DFT results

rhombohedral indium gallium zinc oxide (ZnInGaO4) in R3m, No. 160, Nb_In by DD-RSH-CAM -> emission FWHM at 300 K for hole capture in charge state +1 0.71 eV